WSeS (#12) by PET-OMat-S+D3(BJ) (machine-learned potential) => energy of mixing from WSe2 and WS2 in the P63/mmc structure -2.696 meV/atom